GGA-PBEsol gives the band of the bend of SiH bonded to three Si (2 modes per cell) at the reacting site after the step SiH3Cl(g) → SiH2Cl* + H* (at neighbouring atoms of two dimers in one row (bare Si and bare Ge)) on pristine Si(001)(2×1) (2.4 nm² cell) (remark: the product may have lower forms) an intensity-weighted band centre (harmonic) of 585 cm^-1.
RPBE at r2SCAN's lattice gives N on O's site next to Ta on Hf's site in HfO2 (space group Pca21) (charge +2, at a 3-fold site of O, C1 symmetry, local vibrational mode: the only one) (remark: its lab check passed, but had no case like this; may lie within the host's longitudinal optical band) a vibrational frequency in the harmonic approximation of 797 cm^-1.
r2SCAN+rVV10 gives the band of the Hf-N stretch of N bonded to two C and Hf (mixed with the rock of CH3 bonded to N; symmetric N-C stretch of CH3 bonded to N; one mode per cell) at the reacting site after the step O-Hf(C5H5)(NMe2)2* → O-HfH(C5H5)(NMe2)* + MeN=CH2 (earlier: HfCp(NMe2)3 binds at O-H and loses NMe2 as HNMe2) on (101)-oriented alpha-cristobalite SiO2 with 4.9 Q3 Si-OH surface sites per nm² (1.6 nm² cell) (remark: such values missed their lab check in r2SCAN+rVV10; the product may have lower forms) a vibrational frequency in the harmonic approximation of 541 cm^-1 and a harmonic wavenumber after deuteration (H → D) of 480 cm^-1.
r²SCAN gives a silicon-for-indium substitution neighboring interstitial oxygen in bixbyite In2O3 (space group Ia-3, No. 206) (charge +2, C1 symmetry, local vibrational mode: the 2nd highest of 5, mainly a stretch of O-Si) (remark: its lab check passed, but had no case like this) a vibrational frequency in the harmonic approximation of 724 cm^-1, a wavenumber ν̃ in the harmonic approximation (Si-30 replacing Si-28 on the defect's Si site) of 720 cm^-1 and a ¹⁸O-labelled mode wavenumber in the harmonic approximation (label replacing one ¹⁶O at 1.74 Å from the Si of the defect) of 700 cm^-1.
r2SCAN+rVV10 gives the band of the antisymmetric C-H stretch of CH3 bonded to Ir (2 modes per cell) at the reacting site after the step SiMe3* → SiMe2* + Me* (earlier: SiMe3(NMe2) dissociates at its bond to NMe2) on bare Ir(111) (1.0 nm² cell) (remark: such values missed their lab check in r2SCAN+rVV10; the product may have lower forms) an intensity-weighted band centre (harmonic) of 3092 cm^-1, an anharmonic wavenumber ν̃_anh (Morse approximation) of 2958 cm^-1 and a harmonic wavenumber after deuteration (H → D) of 2290 cm^-1.
rev-vdW-DF2 predicts that the band of the scissor of NH2 bonded to Hf (mixed with the scissor of NH2 bonded to Hf and Si; 3 modes per cell) at the reacting site before the step N-H* + N-Hf(NH2)3* → (N)2Hf(NH2)2* + NH3 (earlier: HfCl4 binds at N-H and loses Cl as HCl, then NH3 replaces the grafted group's Cl with NH2, releasing HCl (three times)) on β-Si3N4(0001) surface terminated with 6.0 NH2 and 6.0 NH per nm² (1.5 nm² cell) (remark: such values missed their lab check in r2SCAN+rVV10) has an intensity-weighted band centre (harmonic) of 1503 cm^-1.
r²SCAN gives In on Sn's site next to N on O's site in rutile SnO2 (space group P42/mnm) (charge +4, C1 symmetry, local vibrational mode: the 4th highest of 4, in a phonon gap) (remark: its lab check passed, but had no case like this; may lie within the host's longitudinal optical band) a vibrational frequency in the harmonic approximation of 413 cm^-1 and a harmonic LVM frequency (defect nitrogen as ¹⁵N instead of ¹⁴N) of 410 cm^-1.
r²SCAN predicts that a substitutional gallium dopant neighboring an interstitial fluorine atom in Ge (at the measured lattice, charge 0, C1 but nearly Cs symmetry, local vibrational mode: the highest of 2, mainly a stretch of Ge-F) has a vibrational frequency in the harmonic approximation of 554 cm^-1 and a vibrational wavenumber in the harmonic approximation using a cell with 64 sites and a single k point of 546 cm^-1.
rev-vdW-DF2 predicts that the band of the up-and-down vibration of H bonded to three Ru (one mode per cell) at the reacting site after the step MeOH → OMe* + H* (MeOH dissociates at a bond to H) on Ru(0001), with a quarter layer of O in hcp hollows (2×2) (1.0 nm² cell) (remark: such values missed their lab check in r2SCAN+rVV10; the product may have lower forms) has a vibrational frequency in the harmonic approximation of 1158 cm^-1.
HSE06 at r2SCAN's lattice gives an interstitial nitrogen atom in GaAs (charge +1, Cs symmetry, local vibrational mode: the 3rd highest of 3) (remark: the structure may be metastable in r2SCAN; may lie within the host's longitudinal optical band) a vibrational wavenumber in the harmonic approximation using a cell with 64 sites and a single k point of 302 cm^-1.
rev-vdW-DF2 predicts that the band of the bend of OH bonded to two Al (mixed with the symmetric N-C stretch of CH3 bonded to N; rock of CH3 bonded to N; the higher in wavenumber of 2 such; one mode per cell) at the reacting site before the step O-H* + O-SiMe2(NMe2)* → (O)2SiMe2* + HNMe2 (earlier: SiMe2(NMe2)2 binds at O-H and loses NMe2 as HNMe2) on hydroxylated α-Al2O3(0001) with a bridging OH density of 15.3 nm⁻² (1.4 nm² cell) (remark: such values missed their lab check in r2SCAN+rVV10) has a vibrational frequency in the harmonic approximation of 1001 cm^-1.
r²SCAN predicts that an oxygen-for-phosphorus substitution neighboring a silicon-for-indium substitution in InP (charge +2, Cs symmetry, local vibrational mode: the 7th highest of 7 found about its light atoms, in a phonon gap) (remark: its lab check passed, but had no case like this; the defect has a further local mode, which wasn't calculated) has a vibrational frequency in the harmonic approximation of 215 cm^-1, a harmonic vibrational frequency with ¹⁸O substituted for ¹⁶O at the defect O atom of 213 cm^-1 and a wavenumber ν̃ in the harmonic approximation (Si-30 replacing Si-28 on the defect's Si site) of 213 cm^-1.
r2SCAN+rVV10 gives the band of the skeletal bend at N bonded to two C and Si (the higher in wavenumber of 2 such; one mode per cell) at the reacting site before the step O-H* + O-SiH2(NEt2)* → (O)2SiH2* + HNEt2 (earlier: SiH2(NEt2)2 binds at O-H and loses NEt2 as HNEt2) on amorphous InGaZnO4 with 6.9 OH per nm² (1.2 nm² cell) (remark: such values missed their lab check in r2SCAN+rVV10; one small patch, and a learned potential made the glass) a vibrational frequency in the harmonic approximation of 496 cm^-1 and a harmonic wavenumber after deuteration (H → D) of 445 cm^-1.
r2SCAN+rVV10 predicts that the band of the antisymmetric P-H stretch of PH2 bonded to Si (one mode per cell) at the reacting site after the step PH3(g) → PH2* + H* (at the two atoms of one dimer (bare Si and bare Si)) on clean Si0.75Ge0.25(001)-2×1 (2.4 nm² cell) (remark: the product may have lower forms) has a vibrational frequency in the harmonic approximation of 2356 cm^-1, an anharmonic wavenumber ν̃_anh (Morse approximation) of 2263 cm^-1 and a harmonic wavenumber after deuteration (H → D) of 1693 cm^-1.
HSE06 at r2SCAN's lattice predicts that a boron-for-silicon substitution neighboring an yttrium-for-hafnium substitution in zircon-type HfSiO4 (charge 0, Cs symmetry, local vibrational mode: the highest of 3) (remark: its lab check passed, but had no case like this) has a vibrational frequency in the harmonic approximation of 1233 cm^-1.
r2SCAN+rVV10 predicts that the band of the Hf-O stretch of O bonded to Hf and two Zr (mixed with the skeletal bend at Zr bonded to seven O; one mode per cell) at the reacting site after the step HfCl4 → HfCl3* + Cl* on clean (-111) facet of m-ZrO2 (1.3 nm² cell) (remark: such values missed their lab check in r2SCAN+rVV10; the product may have lower forms) has a vibrational frequency in the harmonic approximation of 678 cm^-1.
rev-vdW-DF2 gives the band of the bend of CH bonded to two C and two W (mixed with the bend of CH bonded to two C and W; C-C stretch of CH bonded to two C and W; the 3rd highest in wavenumber of 5 such; 2 modes per cell) at the reacting site after the step RuCp2 → Ru(C5H5)* + C5H5* on uncovered (110) face of tungsten (1.1 nm² cell) (remark: such values missed their lab check in r2SCAN+rVV10; the product may have lower forms) an intensity-weighted band centre (harmonic) of 876 cm^-1.
RPBE at r2SCAN's lattice gives a silicon-for-yttrium substitution neighboring a zirconium-for-yttrium substitution in cubic Y2O3 (space group Ia-3, No. 206) (charge 0, C1 symmetry, local vibrational mode: the 3rd highest of 3) (remark: its lab check passed, but had no case like this) a vibrational frequency in the harmonic approximation of 687 cm^-1.
r²SCAN predicts that a magnesium-for-silicon substitution neighboring a titanium-for-silicon substitution in 4H-SiC (space group P6_3mc, No. 186) (4H polytype, charge 0, C1 symmetry, local vibrational mode: the highest of 4, mostly of atoms other than the defect's Mg, in a phonon gap) (remark: its lab check passed, but had no case like this; the ground state's spin is unsure) has a vibrational frequency in the harmonic approximation of 688 cm^-1, a harmonic mode frequency ω (defect Mg as ²⁶Mg instead of ²⁴Mg) of 685 cm^-1 and an ω_harm (one ¹²C → ¹³C, 2.05 Å from defect Mg) of 672 cm^-1.
rev-vdW-DF2 predicts that the band of the skeletal bend at CH bonded to two C and two Mo (mixed with the bend of CH bonded to two C and two Mo; the higher in wavenumber of 2 such; one mode per cell) at the reacting site before the step C5H5* → C5H4* + H* (earlier: Cp is adsorbed alone) on uncovered (110) face of molybdenum (1.1 nm² cell) (remark: such values missed their lab check in r2SCAN+rVV10) has a vibrational frequency in the harmonic approximation of 704 cm^-1.